First-principles data

* ordered Si₀.₁₂₅Ge₀.₈₇₅ (space group No. 115), ε_[001] = +3%, uniaxial: r2SCAN energy relative to the unstrained structure 6.631 meV/atom, uniaxial stress σ (positive in tension) 3.368 GPa
* ordered Ba₁.₅Sr₀.₅GeO₃ (space group No. 164), +1% equibiaxial strain in (10-10): B1WC computed min. direct gap 3.140 eV
* Ru₃Co₃Ni (space group No. 107): PBEsol mean atomic volume 11.7 Å^3/atom
* ordered SnS₁.₅Se₀.₅ (space group No. 2), -3.6% biaxial strain parallel to (001), zero out-of-plane strain: rev-vdW-DF2 energy relative to the unstrained structure 18.80 meV/atom, mean in-plane stress (negative in compression) -3.681 GPa
* BiVF₆ (space group No. 148): PBEsol+SOC DOS near EF (about ±0.2 eV) 0.954 states/eV per atom, largest on-site spin moment 1.829 μ_B, largest magnitude of the atomic orbital moment μL 0.154 μ_B
* C₆Cl₄O₂ (space group No. 14), +0.75% equibiaxial strain in (001): r2SCAN+D3(BJ) (remark: doubtful) average electron effective mass 3.85 m_e
* MnFe2Ni8 (space group C2/m): r2SCAN net magnetization 1.33 μ_B/atom
* Sr₂MoO₅ (space group No. 107), constrained to the Ba₂MoO₅ lattice: PBEsol (remark: doubtful) directional harmonic mean hole mass ⟨1/mh*⟩⁻¹ 3.271 m_e